First-principles data

Crystal; System; Theory; Wiberg bond index (WBI) for the B-N bond to the departing group; IAO-derived charge of the boron center [e]; IAO charge on the leaving N [e]; WBI of the newly formed B–F bond
third intermediate in the aqueous cleavage of the B-N bond of B(NH2)2-NHB(NH2)2 (a cluster model of boron nitride) by HF with H3O⁺; "3 further explicit waters, etchant at 1 mol/L, its parts already together, associative path; at this point: adduct"; ωB97M-V/SMD//B3LYP-D4; 0.71; 0.92; -0.72; 0.78